| crystal | case | method | remark | (+1/0) charge transition level above the Ge VBM [eV] | (-2/-3) charge transition level above the Ge VBM [eV] |
|---|---|---|---|---|---|
| Ge vacancy near the GeO2/Ge(001) interface | 5.1 Å into the Ge from interface 1, at a site bonded to 4 Ge | TASK | one site in one model; one charge is only metastable; not converged with the cell's size; the same calculation in HSE06 missed its lab check | -0.47 | 0.75 |